Li2ZnGeSe4 (Pc) by r²SCAN shifted to the HSE06 gap → n_∞ 2.33, high-frequency relative permittivity 5.43, optical constant n at 589 nm 2.48, double refraction at long wavelengths 0.027, birefringence at 589 nm 0.049, Abbe number V_d 11
RhY3O6 (R-3) by r²SCAN → mean atomic volume 14 Å^3/atom